First-principles data

Calculations on In5AlAs2P4 (space group P1) (+1% biaxial strain in the (010) plane, other dimensions held) with r²SCAN yield a mean electron mass of 0.08 m_e.
Calculations on TaPt<sub>3</sub> (space group #221) with PET-OMat-S (machine-learned potential) yield an energy of formation of -0.6 eV/atom.
Calculations on ZrNbSiGe (space group #47) (-1% equibiaxial strain in (100)) with optB88-vdW yield a density of states within about 0.2 eV of the Fermi level of 0.586 states/eV per atom and a mean Fermi velocity of 5.228 10⁵ m/s.
With GGA-PBEsol, we obtain for AgGaTe2 (space group I-42d) (-0.5% uniaxial strain along [110]) (remark: doubtful: the gap is so narrow that the bands may be inverted) a mean electron mass of 0.03 m_e.
With r²SCAN, we obtain for LaTaN<sub>2</sub>O (space group #99) an energy of formation of -2.2 eV/atom.
With HSE, we obtain for InHCl<sub>2</sub> (space group #11) a calculated band gap of 3.2 eV.
Calculations on YSc2InP (space group P4/mmm) with GGA-PBEsol yield an energy of formation of -0.8 eV/atom.
With MACE-MPA-0 (machine-learned potential), we obtain for Cu<sub>3</sub>AsSe<sub>4</sub> (space group #121) (+0.5% equibiaxial strain in (110)) an energy relative to the unstrained cell of 0.263 meV/atom and a mean in-plane stress, positive in tension of 0.378 GPa.
Calculations on Y2AuIr (space group Fm-3m) with RPA@r2SCAN (remark: doubtful: it includes the strain energy of another functional's geometry) yield an energy of formation of -0.9 eV/atom.
Calculations on a sheet of Sn3TeSeS4 with rSCAN (remark: doubtful) yield an ionization energy of 6.4 eV.
Calculations on HfPtSSe<sub>3</sub> (space group #6) with HSE06+D3 yield a bulk modulus of 32 GPa.
With GGA-PBEsol, we obtain for TiOF<sub>2</sub> (titanyl fluoride) (space group #123) a shear modulus (Hill average) of 72.59 GPa, a Young's modulus (Hill average) of 185.7 GPa, an elastic constant C11 of 310.2 GPa, an elastic constant C12 of 19.99 GPa and an elastic constant C13 of 29.38 GPa.
With GGA-PBEsol, we obtain for LaBi<sub>2</sub> (space group #63) a volume of 31 Å³/atom.
Calculations on Co<sub>3</sub>Cd<sub>2</sub> (space group #123) with SevenNet-0 (machine-learned potential) (remark: doubtful: it relaxed to a cell whose proportions differ from the given one's by over 8%) yield a bulk modulus of 114 GPa.
Calculations on PdHF<sub>6</sub> (space group #12) (-1.5% equibiaxial strain in (001)) with r2SCAN+D3(BJ) (remark: doubtful: the average over energy may be far from the value at the Fermi level itself, and can even change the other way) yield a density of states within about 0.2 eV of the Fermi level of 0.664 states/eV per atom.
Calculations on IrNi<sub>2</sub>Si<sub>4</sub> (space group #166) with HSE yield an elastic constant C33 of 380.3 GPa, an elastic constant C44 of 102.8 GPa, a Poisson's ratio (Hill average) of 0.328, a longitudinal speed of sound in a polycrystal of 6.052 km/s, a transverse speed of sound in a polycrystal of 3.064 km/s and an elastic Debye temperature of 430.5 K.